First-principles data

When Cu5Ta2Ti3 in P3m1 is calculated with DFT (PBEsol), the enthalpy of formation is 0.16 eV atom⁻¹.